cubic RuScBa<sub>2</sub>O<sub>6</sub> (No. 225) / r2SCAN+rVV10 / magnitude of the exchange splitting of the conduction band edge: 0.00 eV / depth of the highest opposite-spin valence state below the valence band maximum: 0.00 eV
Pb16O15Te (Cm) / G0W0 with spin-orbit coupling / calculated energy band gap: 2.4 eV
tetragonal InNaTe<sub>2</sub>(2 1 1) surface (No. 122) / DFT (r2SCAN) / surface energy per unit area: 0.3 J m-2
orthorhombic SnCu<sub>24</sub>Ba<sub>7</sub>O<sub>32</sub> (No. 42) / r2SCAN+U / net spin moment: 0.0 μB/atom
tetragonal Sn<sub>16</sub>Zn<sub>8</sub>Cd<sub>7</sub>ZrSb<sub>32</sub> (No. 81) / r2SCAN+rVV10 / formation energy: 0.0 eV/atom